Al5Co2 in P6_3/mmc | HSE06 | ΔHf -0.35 eV atom⁻¹; vs measured: formation enthalpy -70 kcal/mol, or -0.434 eV/atom (hexagonal)
ordered Cd0.1Hg0.1Zn0.8S0.2Te0.8 in Cm | PET-OMAD-S (machine-learned potential) | ΔHf -0.39 eV atom⁻¹
ordered Ta0.5Nb0.5CrB2 in Cm | MACE-MPA-0 (machine-learned potential) | ΔHf -0.58 eV atom⁻¹
zircon-type LuVO4 in I41/amd | SCAN+rVV10 | ΔHf -3.33 eV atom⁻¹